r2SCAN meta-GGA run on CrB-type vanadium monoboride finished: longest distance from B to its first shell of neighbours = 1.787 Å
r2SCAN meta-GGA run on cobalt monoboride (Pnma, #62), ε_biax = +1.6% in the (001) plane finished: longest distance from B to its first shell of neighbours = 2.159 Å, strain normal to the (001) plane = -1.280 %